Calculated properties

Within optB88-vdW//rev-vdW-DF2, adsorbed BH2OC(CH3)(CHC(CH3)(O)) on Ir(111) (remark: the same calculation in rev-vdW-DF2 missed its lab check; some starts fell apart, so it may be short-lived) is found to have a surface binding energy of the adsorbate, E_b (negative if bound) of -1.89 eV and a ΔE_form (ref. BH3(g), H2O(g), CH4(g), H2(g)) of 1.59 eV.

An ordered monolayer of the phosphonic acid C11H26NO3P (R-PO(OH)2 → RPO3H* + H*, R = 11-aminoundecyl, H* on a surface anion) on bare monoclinic HfO2(-111) substrate (Γ = 2.29 molecules nm⁻², 1/cell) was studied in rev-vdW-DF2 (remark: protons moved, so the layer isn't quite the equation's product), where its number of gauche defects in the tails equals 0 per cell, its mean molecule–substrate bond count equals 3 per molecule and its average O–Hf bond length (molecule–surface) equals 2.17 Å.

Within PBEsol on HSE06 geometries, the (V_Zn–N_O) defect complex in B4 zinc(II) oxide (charge 0, spin 1/2, about C1 symmetry, nucleus: Zn with 4 O at 1.94 to 2.06 Å, 2.89 Å from the atom with the most spin) (remark: this charge is never the stable one) is found to have a C_Q(⁶⁷Zn) of 20.3 MHz and a ∫(ρ↑ − ρ↓) dV over the atom's Voronoi cell of 0.007 electrons.

Within RPBE ΔSCF on r2SCAN+rVV10 geometries, a surface Mo atom (bonded to H, O and 10 Mo, and to C of the adsorbate; 1.1 Å below the adsorbate-free surface's top heavy atom) beside reacted imidazole (split into C3H3N2 (on Mo) and H (on Mo)) on Mo(110), with half a layer of O in threefold hollows (2×1) (coverage 0.89 per nm²) (remark: its lab check passed, but had no case like this; other products may be lower) is found to have a BE(Mo 3d5/2) relative to the Fermi edge with single-line experimental calibration of 228.02 eV and a ΔBE(Mo 3d5/2) vs. the substrate peak of 0.12 eV.

Within harmonic transition-state theory on r2SCAN+rVV10//rev-vdW-DF2, the decomposition of adsorbed cyclo[C(CH3)(SiCl3)CHCHCHCH] to adsorbed cyclo[C(CH3)(SiCl2)CHCHCHCH] and adsorbed Cl on Si-terminated PtSi(011) (cell axes b < a < c) (remark: the same calculation in rev-vdW-DF2 missed its lab check on barriers) is found to have a log10(k_f/s⁻¹) at 200 °C of -1.0, a log10(k_f/s⁻¹) at 300 °C of 1.6, a log10(k_f/s⁻¹) at 400 °C of 3.4, a base-10 logarithm of the per-site reverse rate constant in s⁻¹ at 300 °C and unit coverages of -11.4 and a log10 of the reactive sticking coefficient at 300 °C of 0.0.

A Ge atom (bonded to 4 N) of gaseous tetrakis(dimethylamino)germane (Ge(NMe2)4) (in the isolated-molecule limit) was studied in RPBE ΔSCF on r2SCAN+rVV10 geometries (remark: a 3p hole stands in for the 3d one), where its vacuum-referenced Ge 3d5/2 core-level binding energy calibrated against one experimental peak equals 35.83 eV and its Ge 3d5/2 CLS relative to Ge coordinated to 4 H in an isolated GeH4 molecule equals -1.02 eV.

Within DD-r2SCAN, Au_Si in β-silicon nitride (most favourable atomic arrangement for each defect charge) (remark: not checked against measurements) is found to have a relaxation volume ΔV_rel of the -2 charge state, Fermi energy at the valence band edge of 14.8 Å3 and a relaxation volume ΔV_rel of the -2 charge state, Fermi energy at the conduction band edge of 10.3 Å3.

Within r2SCAN, O interstitial in 2:1:1 (In:Ga:Zn) amorphous In-Ga-Zn oxide (at a site where it rests at charge 0 as a peroxide ion, with O bonded to Zn at 2.09 Å, Zn at 2.13 Å, In at 2.36 Å, and O bonded to Ga at 1.95 Å, Zn at 2.08 Å, In at 2.36 Å, Fermi level at the conduction band minimum, against ½O2) (remark: a learned potential made the glass; not checked against measurements, and a related check on crystals missed; one site in one model) is found to have an E^f (q = 0) of 0.81 eV.